Calculated properties

amorphous Ga-Zn oxide (Ga:Zn = 2:1), O atom (neighbours Ga at 1.80 Å (which has 3 O), Zn at 1.98 Å (5 O), Zn at 1.98 Å (5 O); 2.04 Å from the defect) at an O vacancy with one H 3.6 Å away (charge 0; as H on metal; the missing O was bonded to 2 Ga and 1 Zn; the metals nearest to the vacant site are Ga at 1.6 Å, Ga at 1.8 Å, Zn at 2.1 Å, Ga at 3.2 Å and Ga at 3.3 Å) by r2SCAN (remark: not checked against measurements; a learned potential made the glass; this form is never the stable one in HSE06) => isotropic hyperfine interaction constant of the ¹⁷O nucleus -26.5 MHz, principal ¹⁷O hyperfine coupling constant of smallest magnitude -12.5 MHz, ¹⁷O hyperfine principal value (intermediate in magnitude) -12.6 MHz, principal ¹⁷O HFCC (largest in magnitude) -54.5 MHz